Relaxed structures from a DFT study of interstitial H near the interface of SiO2 on Si(111)

They can include metastable forms and reference structures, such as a clean host or a free molecule. Learned potentials proposed many of the starting structures, and made any amorphous part.

A periodic cell (H7O85Si182, net moment 1 μB), relaxed in r2SCAN:
274
Lattice="11.5491 0 0 0 13.3358 0 -0.2515 0.7446 30.4363" pbc="T T T"
Si 9.54 3.629 0.55
Si 7.624 0.199 0.648
Si 11.439 0.287 0.688
Si 1.953 3.453 0.732
Si 0.029 6.904 0.722
Si 3.752 6.935 0.729
Si 1.852 10.278 0.71
Si 5.606 10.338 0.681
Si 9.586 10.262 0.662
Si 3.78 0.389 0.775
Si 5.671 3.6 0.805
Si 7.613 6.857 0.831
Si 7.588 9.17 1.34
Si 7.645 2.464 1.381
Si 11.455 2.512 1.432
Si 1.849 12.522 1.429
Si 1.894 5.72 1.476
Si 9.607 5.811 1.47
Si 11.491 9.14 1.479
Si 3.752 9.156 1.511
Si 5.677 12.527 1.495
Si 9.548 12.47 1.48
Si 5.658 5.818 1.568
Si 3.818 2.502 1.743
Si 7.617 9.16 3.745
Si 7.646 2.473 3.775
Si 11.471 2.496 3.811
Si 1.873 5.776 3.841
Si 9.586 5.806 3.828
Si 11.479 9.143 3.832
Si 1.849 12.499 3.805
Si 9.552 12.479 3.832
Si 5.685 5.822 3.901
Si 3.775 9.154 3.857
Si 5.694 12.501 3.851
Si 3.793 2.489 4.034
Si 9.554 1.37 4.604
Si 7.641 4.699 4.59
Si 11.488 4.698 4.64
Si 1.851 8.016 4.607
Si 9.535 8.043 4.589
Si 5.712 8.059 4.624
Si 3.763 11.385 4.627
Si 7.621 11.364 4.6
Si 11.48 11.372 4.609
Si 1.825 1.365 4.653
Si 5.744 1.369 4.668
Si 3.779 4.722 4.721
Si 1.835 1.361 7.012
Si 5.731 1.364 7.013
Si 9.555 1.37 6.967
Si 3.784 4.715 7.048
Si 7.643 4.707 6.953
Si 11.488 4.704 6.99
Si 1.858 8.027 6.964
Si 9.548 8.041 6.964
Si 5.716 8.053 6.983
Si 3.774 11.379 6.989
Si 7.633 11.363 6.965
Si 11.478 11.371 6.969
Si 9.555 3.593 7.749
Si 7.644 0.242 7.774
Si 11.457 0.247 7.786
Si 3.782 0.265 7.784
Si 1.85 3.59 7.787
Si 5.729 3.597 7.764
Si 3.786 6.944 7.781
Si 7.628 6.927 7.769
Si 11.479 6.932 7.76
Si 1.845 10.249 7.752
Si 5.705 10.271 7.771
Si 9.556 10.26 7.766
Si 1.856 3.594 10.134
Si 5.738 3.597 10.109
Si 9.558 3.599 10.097
Si -0.055 6.932 10.123
Si 3.791 6.932 10.13
Si 7.631 6.931 10.139
Si 1.843 10.241 10.108
Si 5.711 10.266 10.13
Si 9.561 10.264 10.135
Si 7.637 13.58 10.128
Si 11.455 13.581 10.145
Si 3.784 0.265 10.152
Si -0.085 2.483 10.89
Si 3.805 2.515 10.89
Si 7.653 2.47 10.894
Si 1.871 5.815 10.921
Si 5.702 5.805 10.923
Si 9.568 5.821 10.888
Si -0.078 9.141 10.946
Si 3.776 9.155 10.896
Si 7.638 9.161 10.924
Si 1.842 12.46 10.883
Si 5.712 12.48 10.935
Si 9.531 12.476 10.968
Si -0.076 2.486 13.234
Si 3.822 2.543 13.237
Si 7.672 2.469 13.246
Si 9.589 5.822 13.235
Si 3.779 9.149 13.241
Si 1.834 12.444 13.228
Si 1.889 5.813 13.287
Si 5.701 5.79 13.286
Si -0.085 9.131 13.324
Si 7.65 9.164 13.287
Si 5.713 12.477 13.301
Si 9.505 12.483 13.344
Si 1.891 1.371 13.845
Si 5.723 1.398 14.005
Si -0.047 4.702 14.034
Si 7.674 4.704 13.986
Si 5.715 8.033 13.975
Si 3.767 11.361 14.033
Si 9.577 1.387 14.123
Si 1.877 8.032 14.068
Si 9.528 8.005 14.12
Si -0.114 11.371 14.072
Si 3.781 4.724 14.203
Si 7.593 11.349 14.207
Si 1.92 1.368 16.128
Si 5.72 1.412 16.336
Si 7.699 4.682 16.299
Si 5.67 8.069 16.288
Si -0.012 4.723 16.384
Si 1.884 8.042 16.425
Si 3.706 11.382 16.378
Si 11.364 11.375 16.427
Si 9.591 1.426 16.515
Si 9.495 7.924 16.497
Si 7.535 11.318 16.635
Si 3.785 4.735 16.657
Si 3.791 13.618 17.034
Si 1.753 10.285 17.112
Si 0.064 13.638 17.071
Si 1.818 3.464 17.166
Si 5.811 3.624 17.184
Si -0.036 6.933 17.188
Si 7.601 13.642 17.172
Si 9.623 3.707 17.261
Si 3.855 7.053 17.335
Si 5.498 10.187 17.287
Si 9.499 10.156 17.32
Si 7.427 7.327 17.625
H 3.76 13.663 18.514
H 7.536 8.477 18.572
O 0.544 0.456 18.651
O 1.523 3.002 18.741
O 6.827 6.208 18.694
O 1.636 10.299 18.745
O 7.402 0.538 18.795
O 6.112 3.678 18.817
O 9.752 3.897 18.904
O 4.14 7.435 18.941
O 5.138 9.892 18.895
O 9.621 9.975 18.971
Si 0.091 6.836 19.526
Si 1.186 1.639 19.557
Si 6.523 4.981 19.701
H 1.1 5.836 19.946
Si 4.497 8.742 19.872
O 10.148 6.303 20.022
O 7.955 11.655 20.04
O 0.535 8.299 20.135
Si 8.014 13.263 20.143
Si 9.504 4.81 20.233
Si 1.572 9.559 20.172
O 2.523 1.097 20.282
O 9.534 13.76 20.326
Si 8.907 10.389 20.367
O 7.908 4.773 20.515
O 3.091 9.159 20.558
O 0.099 1.923 20.711
O 5.268 5.21 20.71
O 5.523 8.514 21.127
O 7.999 9.242 21.052
O 1.083 10.662 21.235
Si 10.611 0.906 21.424
O 7.194 13.762 21.407
O 4.77 1.409 21.536
O 10.206 4.219 21.546
O 10.016 10.778 21.457
Si 3.171 1.479 21.702
Si 6.712 9.171 22.037
Si -0.14 11.324 22.037
O -0.156 12.938 21.964
O 2.717 2.979 22.132
Si 5.15 5.458 22.307
Si 6.03 0.881 22.385
O 9.941 1.804 22.604
O 1.361 6.888 22.597
O 6.324 10.644 22.591
O 6.597 6.076 22.659
O 3.904 6.417 22.736
Si 10.428 3.341 22.873
O 2.664 13.79 22.859
H 0.603 7.332 22.983
O 5.071 4.097 23.178
O 0.414 3.304 23.284
O 5.562 12.995 23.306
O 6.622 2.02 23.35
O 7.083 8.396 23.43
Si 1.984 3.38 23.53
Si 2.521 6.362 23.601
O -0.011 10.867 23.569
Si 6.044 11.579 23.877
Si 6.999 6.882 23.988
O 9.701 4.029 24.125
O 2.361 4.831 24.059
Si 6.004 3.243 24.179
Si 2.301 0.723 24.425
O 8.403 6.329 24.606
O 2.412 2.314 24.669
O 0.776 13.636 24.698
O 7.231 4.049 24.817
O 4.831 11.042 24.793
O 7.34 11.77 24.845
O 2.304 10.889 24.93
H 9.885 13.09 24.852
O 5.778 6.611 25.043
O 2.388 7.167 25.011
Si 0.722 10.6 24.971
Si 8.643 4.773 25.061
O 0.584 9.036 25.298
O 5.086 2.755 25.412
O 3.332 13.247 25.367
Si 3.557 11.657 25.577
Si 11.121 13.081 25.63
Si 1.48 7.952 26.093
O 0.032 11.573 26.063
Si 7.542 11.998 26.439
O 9.098 4.681 26.611
Si 5.727 6.261 26.63
O 7.509 13.566 26.824
O 8.946 11.322 26.89
O 10.923 13.992 26.939
Si 5.101 3.229 26.958
O 5.791 4.697 27.022
O 0.355 7.14 26.956
O 7.042 7.019 27.144
O 2.484 8.61 27.184
O 3.764 11.423 27.168
O 4.363 6.796 27.276
O 6.37 11.269 27.251
O 3.628 3.306 27.587
O 5.921 2.138 27.812
O 8.486 2.433 27.792
O 10.936 3.174 27.805
O 10.634 9.384 27.781
O 1.555 1.765 27.91
Si 9.421 3.732 27.885
Si 7.319 1.356 27.97
Si -0.046 1.672 28.037
Si 3.77 8.089 28.02
O 4.916 9.221 28.03
Si 5.029 10.831 27.995
O 9.473 7.06 28.082
Si 10.912 7.797 28.066
Si 9.311 10.284 28.075
O 8.069 9.245 28.222
Si 7.971 7.633 28.277
Si 2.679 2.624 28.689
O 9.216 4.454 29.326
O 7.374 14.043 29.446
O 11.073 1.088 29.481
O 0.018 7.624 29.525
O 3.373 7.694 29.523
O 9.469 11.109 29.452
O 5.076 11.361 29.511
O 3.504 1.565 29.61
O 1.978 3.804 29.573
O 7.276 7.231 29.662
H 1.617 10.978 29.654
H 5.251 4.366 29.761

A periodic cell (H7O85Si182, net moment 1 μB), relaxed in r2SCAN:
274
Lattice="11.5491 0 0 0 13.3358 0 -0.2515 0.7446 30.4363" pbc="T T T"
Si 9.528 3.632 0.565
Si 7.612 0.202 0.66
Si 11.428 0.287 0.692
Si 1.94 3.457 0.74
Si 0.019 6.909 0.732
Si 3.744 6.936 0.733
Si 1.839 10.282 0.714
Si 5.596 10.343 0.688
Si 9.575 10.266 0.671
Si 3.769 0.393 0.784
Si 5.659 3.603 0.813
Si 7.601 6.861 0.834
Si 7.576 9.174 1.345
Si 7.632 2.468 1.391
Si 11.443 2.513 1.439
Si 1.838 12.525 1.435
Si 1.884 5.724 1.483
Si 9.595 5.817 1.476
Si 11.479 9.144 1.487
Si 3.74 9.159 1.511
Si 5.664 12.531 1.505
Si 9.537 12.474 1.486
Si 5.648 5.82 1.577
Si 3.804 2.506 1.75
Si 7.633 2.476 3.784
Si 11.459 2.498 3.818
Si 1.862 5.779 3.848
Si 9.574 5.81 3.834
Si 11.467 9.146 3.839
Si 7.605 9.164 3.751
Si 1.837 12.503 3.811
Si 9.54 12.483 3.839
Si 5.675 5.825 3.909
Si 3.763 9.156 3.86
Si 5.681 12.503 3.86
Si 3.78 2.493 4.041
Si 9.543 1.374 4.611
Si 7.631 4.702 4.597
Si 11.477 4.701 4.644
Si 1.839 8.019 4.611
Si 9.523 8.047 4.593
Si 5.7 8.063 4.628
Si 3.75 11.386 4.632
Si 7.609 11.367 4.604
Si 11.469 11.376 4.612
Si 1.813 1.368 4.658
Si 5.731 1.372 4.673
Si 3.768 4.725 4.726
Si 1.824 1.363 7.016
Si 5.719 1.366 7.018
Si 9.544 1.373 6.974
Si 7.633 4.709 6.96
Si 11.477 4.706 6.995
Si 1.847 8.029 6.968
Si 9.537 8.043 6.967
Si 5.705 8.056 6.986
Si 3.761 11.38 6.994
Si 7.622 11.364 6.969
Si 11.468 11.374 6.97
Si 3.773 4.716 7.053
Si 7.634 0.244 7.773
Si 11.448 0.248 7.785
Si 3.77 0.266 7.785
Si 1.841 3.592 7.789
Si 5.72 3.598 7.765
Si 9.546 3.596 7.754
Si 3.776 6.944 7.779
Si 7.618 6.929 7.769
Si 11.469 6.934 7.76
Si 1.831 10.249 7.753
Si 5.694 10.273 7.771
Si 9.548 10.262 7.764
Si 1.852 3.593 10.137
Si 5.734 3.594 10.109
Si 9.555 3.598 10.104
Si -0.06 6.931 10.122
Si 3.784 6.929 10.127
Si 7.626 6.929 10.137
Si 1.832 10.239 10.108
Si 5.705 10.268 10.129
Si 9.56 10.264 10.131
Si 7.632 13.578 10.126
Si 11.451 13.578 10.143
Si 3.776 0.263 10.151
Si -0.084 2.477 10.886
Si 3.802 2.512 10.885
Si 7.65 2.466 10.888
Si 1.866 5.815 10.915
Si 5.699 5.802 10.912
Si 9.565 5.822 10.886
Si -0.084 9.135 10.945
Si 3.769 9.152 10.878
Si 7.638 9.161 10.908
Si 1.838 12.456 10.88
Si 5.707 12.48 10.926
Si 9.529 12.473 10.956
Si -0.071 2.476 13.228
Si 3.822 2.533 13.232
Si 7.67 2.453 13.239
Si 9.588 5.82 13.236
Si 3.767 9.151 13.218
Si 1.831 12.439 13.225
Si 1.885 5.811 13.28
Si 5.698 5.787 13.276
Si -0.087 9.129 13.328
Si 7.655 9.169 13.269
Si 5.708 12.475 13.29
Si 9.508 12.481 13.328
Si 1.897 1.361 13.839
Si 7.673 4.687 13.949
Si 5.713 8.041 13.915
Si 5.724 1.388 13.999
Si -0.045 4.689 14.014
Si 3.768 11.352 14.014
Si 9.585 1.377 14.107
Si 1.881 8.028 14.061
Si 9.519 8 14.118
Si -0.115 11.367 14.059
Si 3.781 4.717 14.176
Si 7.597 11.351 14.175
Si 1.942 1.339 16.124
Si 5.688 8.066 16.232
Si 5.722 1.375 16.335
Si 7.704 4.612 16.278
Si -0.008 4.694 16.358
Si 1.874 8.052 16.427
Si 3.734 11.341 16.36
Si 11.376 11.365 16.414
Si 9.62 1.39 16.497
Si 9.506 7.955 16.52
Si 3.782 4.716 16.626
Si 7.561 11.331 16.598
Si 7.466 6.788 17.05
Si 3.806 13.573 17.036
Si 5.793 3.583 17.139
Si 1.761 10.291 17.107
Si 0.083 13.617 17.068
Si 1.821 3.442 17.153
Si 9.649 3.645 17.244
Si -0.032 6.899 17.169
Si 7.623 13.637 17.165
Si 3.856 7.045 17.255
Si 5.564 10.183 17.263
Si 9.499 10.17 17.308
H 3.778 13.605 18.517
O 1.528 3 18.737
O 6.678 6.409 18.744
O 1.62 10.348 18.745
O 0.555 13.784 18.655
O 7.436 0.528 18.793
O 6.13 3.741 18.778
H 5.78 6.903 18.809
O 9.779 3.849 18.895
O 4.368 7.419 18.892
O 5.24 9.901 18.893
O 9.564 9.948 18.959
Si 0.166 6.814 19.492
Si 1.202 1.634 19.55
Si 6.51 4.988 19.71
H 1.227 5.86 19.897
Si 4.559 8.776 19.857
O 10.261 6.245 20.04
O 0.556 8.293 20.095
Si 1.581 9.555 20.14
O 7.971 11.665 20.094
Si 9.556 4.785 20.203
Si 8.038 13.274 20.153
O 2.547 1.104 20.273
O 9.558 13.763 20.341
O 7.946 4.902 20.392
Si 8.916 10.385 20.372
O 3.108 9.108 20.453
O 0.127 1.916 20.721
O 5.276 5.226 20.721
O 8.003 9.232 21.047
O 5.538 8.52 21.136
O 1.137 10.611 21.267
Si 10.653 0.882 21.431
O 10.065 10.735 21.431
O 7.212 13.81 21.4
O 4.782 1.427 21.539
O 10.104 4.148 21.558
Si 3.181 1.487 21.698
O -0.108 12.902 21.928
Si -0.104 11.291 22.033
O 2.727 2.988 22.128
Si 6.736 9.17 22.054
Si 5.16 5.466 22.332
Si 6.04 0.89 22.386
O 10.007 1.75 22.646
O 1.381 6.886 22.589
O 6.341 10.636 22.608
O 6.618 6.071 22.655
O 3.921 6.433 22.747
Si 10.424 3.31 22.892
O 2.669 13.798 22.852
H 0.616 7.325 22.968
O 0.422 3.382 23.246
O 5.082 4.094 23.174
O 5.572 12.989 23.282
O 6.622 2.017 23.371
O 7.111 8.383 23.435
Si 1.988 3.395 23.521
Si 2.531 6.369 23.611
O -0.009 10.859 23.571
Si 6.05 11.584 23.884
Si 7.026 6.867 23.994
O 2.395 4.835 24.062
Si 6 3.241 24.196
O 9.694 3.972 24.155
Si 2.29 0.725 24.416
O 8.43 6.306 24.597
O 2.383 2.318 24.659
O 0.765 13.63 24.679
O 7.225 4.052 24.829
O 4.828 11.054 24.789
O 2.305 10.892 24.93
O 7.342 11.782 24.851
H 9.879 13.085 24.854
O 5.797 6.598 25.036
O 2.382 7.173 25.015
Si 0.723 10.601 24.978
Si 8.649 4.752 25.078
O 0.583 9.038 25.305
O 5.066 2.767 25.418
O 3.324 13.255 25.359
Si 3.554 11.665 25.579
Si 11.116 13.084 25.629
Si 1.475 7.955 26.105
O 0.033 11.578 26.064
Si 7.541 12.004 26.45
O 9.095 4.679 26.626
Si 5.731 6.265 26.631
O 7.502 13.572 26.832
O 10.925 0.667 26.931
O 8.945 11.327 26.895
Si 5.09 3.236 26.97
O 5.785 4.702 27.026
O 0.349 7.142 26.962
O 7.047 7.023 27.138
O 2.481 8.614 27.19
O 6.365 11.27 27.249
O 3.763 11.434 27.167
O 4.364 6.812 27.257
O 3.618 3.315 27.595
O 5.915 2.142 27.811
O 8.48 2.433 27.8
O 10.931 3.175 27.815
O 10.629 9.387 27.783
O 1.552 1.769 27.912
Si 9.417 3.73 27.904
Si 7.311 1.359 27.982
Si -0.048 1.673 28.044
Si 3.769 8.092 28.025
O 4.91 9.23 28.032
Si 5.025 10.839 28.002
O 9.469 7.063 28.089
Si 10.907 7.8 28.076
Si 9.308 10.287 28.082
O 8.064 9.249 28.218
Si 7.967 7.637 28.282
Si 2.67 2.629 28.7
O 9.206 4.457 29.337
O 11.066 1.081 29.481
O 0.015 7.63 29.532
O 3.378 7.682 29.523
O 9.461 11.111 29.457
O 5.072 11.371 29.513
O 7.359 14.046 29.454
O 3.498 1.57 29.615
O 1.964 3.808 29.578
O 7.261 7.237 29.661
H 1.599 10.984 29.657
H 5.24 4.37 29.768

A periodic cell (H7O85Si182, charge -1), relaxed in r2SCAN:
274
Lattice="11.5491 0 0 0 13.3358 0 -0.2515 0.7446 30.4363" pbc="T T T"
Si 9.59 3.685 0.547
Si 7.621 0.244 0.714
Si 11.429 0.3 0.67
Si 1.972 3.469 0.712
Si 0.049 6.928 0.723
Si 3.779 6.977 0.716
Si 1.855 10.291 0.713
Si 9.585 10.269 0.693
Si 5.599 10.361 0.702
Si 3.783 0.407 0.761
Si 5.688 3.616 0.793
Si 7.641 6.885 0.816
Si 7.677 2.515 1.384
Si 11.475 2.524 1.424
Si 7.582 9.187 1.352
Si 1.846 12.54 1.41
Si 1.919 5.74 1.451
Si 5.679 5.839 1.542
Si 9.627 5.846 1.489
Si 3.751 9.178 1.537
Si 11.498 9.155 1.494
Si 5.67 12.549 1.516
Si 9.549 12.485 1.492
Si 3.831 2.517 1.73
Si 7.653 2.49 3.776
Si 11.474 2.495 3.803
Si 1.879 5.777 3.822
Si 9.588 5.814 3.838
Si 11.477 9.144 3.841
Si 7.608 9.161 3.75
Si 1.841 12.501 3.79
Si 9.549 12.481 3.838
Si 5.689 5.826 3.88
Si 3.767 9.157 3.874
Si 5.679 12.504 3.863
Si 3.792 2.49 4.021
Si 1.825 1.361 4.645
Si 9.555 1.373 4.604
Si 7.64 4.707 4.595
Si 11.493 4.697 4.63
Si 1.845 8.01 4.61
Si 9.529 8.048 4.593
Si 5.705 8.055 4.624
Si 3.748 11.388 4.633
Si 7.611 11.367 4.595
Si 11.477 11.373 4.608
Si 5.745 1.375 4.663
Si 3.782 4.721 4.705
Si 1.825 1.341 7.002
Si 5.72 1.351 7.009
Si 9.545 1.356 6.967
Si 3.774 4.699 7.034
Si 7.63 4.697 6.955
Si 11.479 4.688 6.98
Si 1.842 8.009 6.962
Si 5.701 8.036 6.979
Si 9.531 8.029 6.962
Si 3.754 11.364 6.99
Si 7.614 11.351 6.953
Si 11.464 11.357 6.964
Si 9.543 3.579 7.746
Si 3.769 0.247 7.783
Si 7.632 0.224 7.768
Si 11.446 0.228 7.785
Si 1.839 3.568 7.771
Si 5.715 3.581 7.761
Si 3.77 6.924 7.771
Si 7.613 6.914 7.769
Si 11.461 6.914 7.751
Si 1.825 10.23 7.75
Si 9.533 10.25 7.752
Si 5.688 10.255 7.762
Si 1.835 3.554 10.115
Si 5.715 3.564 10.104
Si 9.537 3.569 10.096
Si -0.084 6.903 10.109
Si 3.764 6.899 10.115
Si 7.605 6.903 10.134
Si 1.81 10.208 10.103
Si 5.686 10.237 10.118
Si 9.523 10.24 10.113
Si 7.617 13.542 10.121
Si 11.435 13.544 10.145
Si 3.762 13.564 10.15
Si 7.629 2.428 10.882
Si 11.443 2.445 10.881
Si 3.781 2.476 10.883
Si 1.84 5.773 10.89
Si 5.673 5.773 10.91
Si 9.541 5.794 10.882
Si 3.75 9.123 10.874
Si 7.609 9.131 10.919
Si 11.421 9.117 10.92
Si 1.82 12.42 10.892
Si 5.69 12.444 10.936
Si 9.508 12.439 10.971
Si -0.105 2.432 13.224
Si 7.639 2.407 13.23
Si 3.791 2.491 13.227
Si 1.847 5.758 13.244
Si 9.55 5.785 13.228
Si 3.737 9.101 13.211
Si 1.809 12.384 13.241
Si 5.66 5.751 13.268
Si 7.602 9.12 13.284
Si 11.388 9.098 13.286
Si 5.683 12.426 13.304
Si 9.476 12.427 13.352
Si 1.862 1.314 13.839
Si 7.632 4.639 13.925
Si 5.688 1.344 14.011
Si -0.086 4.651 14.008
Si 1.796 7.992 13.955
Si 5.664 7.992 13.969
Si 3.747 11.295 14.043
Si 9.549 1.33 14.114
Si 9.47 7.963 14.139
Si 11.404 11.317 14.095
Si 3.738 4.674 14.17
Si 7.558 11.296 14.222
Si 1.901 1.273 16.122
Si 7.656 4.574 16.235
Si 1.781 7.972 16.269
Si 5.625 7.951 16.286
Si 5.68 1.334 16.351
Si -0.058 4.649 16.352
Si 3.724 11.246 16.394
Si 9.58 1.33 16.506
Si 9.416 7.87 16.542
Si 11.352 11.283 16.466
Si 3.73 4.687 16.605
Si 7.49 11.243 16.658
Si 3.767 13.497 17.022
Si 1.787 3.394 17.115
Si 5.751 3.56 17.136
Si -0.084 6.865 17.146
Si 1.75 10.167 17.086
Si 0.048 13.551 17.078
Si 9.584 3.6 17.219
Si 7.384 6.691 17.158
Si 3.691 7.027 17.235
Si 7.577 13.57 17.168
Si 9.449 10.088 17.341
Si 5.503 10.028 17.372
H 3.724 13.559 18.501
O 1.494 2.974 18.702
O 6.11 3.736 18.748
O 6.886 6.299 18.701
O 3.661 7.566 18.745
O 1.707 10.137 18.711
O 0.547 13.755 18.652
O 7.411 0.513 18.788
O 9.707 3.825 18.859
O 5.218 9.712 18.954
O 9.52 9.867 18.986
Si 1.192 1.618 19.537
Si 0.108 6.771 19.487
Si 6.532 5.018 19.658
H 1.113 5.766 19.901
O 10.164 6.228 19.968
Si 4.567 8.579 20.047
O 0.5 8.228 20.115
O 7.991 11.655 20.052
Si 8.029 13.258 20.145
Si 9.495 4.757 20.183
H 5.368 7.379 20.201
Si 1.622 9.425 20.157
O 2.555 1.125 20.254
O 9.539 13.783 20.331
Si 8.879 10.345 20.398
O 7.904 4.762 20.478
O 3.072 8.99 20.649
O 0.129 1.901 20.713
O 5.297 5.144 20.711
O 7.945 9.243 21.108
O 1.088 10.601 21.143
Si 10.641 0.882 21.423
O 10.035 10.725 21.448
O 7.199 13.782 21.394
O 4.794 1.472 21.516
O 10.182 4.146 21.496
O 5.324 9.194 21.505
Si 3.194 1.525 21.673
O -0.127 12.893 21.907
Si -0.1 11.274 21.971
O 2.735 3.024 22.107
Si 6.726 9.413 22.191
Si 5.172 5.536 22.276
Si 6.068 0.982 22.365
O 10.01 1.77 22.636
O 6.587 6.239 22.612
O 1.332 6.919 22.626
O 3.897 6.467 22.677
O 6.78 10.929 22.774
O 2.691 13.837 22.834
Si 10.44 3.334 22.853
H 0.631 7.449 23.009
O 5.103 4.22 23.22
O 6.691 2.171 23.252
O 0.429 3.371 23.262
O 5.609 13.173 23.387
Si 2 3.432 23.502
O 0.09 10.863 23.516
Si 2.54 6.41 23.576
O 7.092 8.534 23.551
O 2.388 4.877 24.037
Si 7.006 6.987 23.975
Si 6.194 11.797 23.972
O 9.692 4.049 24.084
Si 6.042 3.321 24.162
Si 2.324 0.772 24.395
O 2.427 2.364 24.643
O 8.412 6.375 24.564
O 0.796 13.69 24.664
O 4.958 11.162 24.806
H 9.923 13.074 24.815
O 7.252 4.098 24.867
Si 0.817 10.627 24.92
O 2.406 10.908 24.904
Si 8.671 4.829 25.034
O 5.799 6.646 25.036
O 2.458 7.202 25.003
O 7.419 12.057 24.992
O 0.657 9.07 25.281
O 5.128 2.752 25.372
O 3.345 13.3 25.351
Si 3.634 11.719 25.55
Si 11.158 13.092 25.589
O 0.116 11.597 26.011
Si 1.558 7.998 26.079
O 9.167 4.739 26.581
Si 5.749 6.275 26.612
Si 7.64 12.158 26.572
Si 5.081 3.233 26.915
O 10.931 13.988 26.911
O 5.742 4.71 27.002
O 0.438 7.194 26.963
O 9.029 11.414 26.951
O 7.683 13.717 26.958
O 7.094 6.971 27.144
O 3.834 11.497 27.148
O 2.558 8.68 27.161
O 4.419 6.853 27.296
O 6.455 11.443 27.386
O 3.596 3.286 27.527
O 5.881 2.155 27.806
O 10.925 3.166 27.777
O 10.694 9.433 27.791
O 1.539 1.751 27.932
Si 9.461 3.839 27.896
Si -0.064 1.665 28.021
O 8.402 2.644 27.963
O 9.533 7.107 28.03
Si 3.846 8.172 28
O 5.006 9.296 27.97
Si 5.08 10.912 28.002
Si 7.317 1.485 28.063
Si 10.971 7.842 28.052
O 8.108 9.267 28.128
Si 9.356 10.309 28.078
Si 8.024 7.655 28.233
Si 2.678 2.625 28.667
O 9.363 4.606 29.33
O 7.332 0.794 29.516
O 11.028 1.089 29.464
O 0.039 7.652 29.528
O 3.438 7.814 29.512
O 9.471 11.084 29.488
O 5.021 11.371 29.542
O 3.517 1.581 29.595
O 1.995 3.818 29.553
O 7.352 7.29 29.642
H 5.272 4.366 29.748
H 1.622 10.967 29.658
